When LuTlAsCl [R3m] is calculated with LDA, the mean electronic dielectric constant ε_∞ is 7.864 and the mean long-wavelength refractive index is 2.804.
When a (11-20) slab of MgCdZnO3 [P3m1] (9.4-Å-thick slab) is calculated with r²SCAN (remark: doubtful: it includes the strain energy of another functional's geometry), the E_surf is 1.59 J m⁻².
When HfTa2Nb2C5 [Imm2] is calculated with PBEsol, the cell volume per atom is 11.2 A^3/atom.
When a (010) slab of In2GaP3 [Imm2] (12.1-Å-thick slab) is calculated with PET-OMAD-S (machine-learned potential), the E_surf is 0.74 J m⁻².
When a (11-20) slab of Cd2PI [P3m1] (6.5-Å-thick slab) is calculated with HSE06@PBE, the electron affinity (EA) is 3.54 eV.
As measured, GaSe (phase not stated) has an electron affinity of 3.35 eV. When a nanosheet of β-GaSe (2L) is calculated with PBE+D3, the electron affinity (EA) is 4.00 eV.
We ran PET-OMat-S (machine-learned potential) on a (110) slab of VNiP [F-43m] (7.6-Å-thick slab) and found that its E_surf is 1.20 J m⁻².
We ran PBEsol on Ti3Nb3Bi2 [R32] and found that its cell parameter a is 7.502 Å, its lattice constant c is 9.029 Å, its mass per unit volume is 9.511 g/cm^3, its avg. NN distance r_NN is 2.709 Å and its minimum atomic pair distance r_min is 2.638 Å.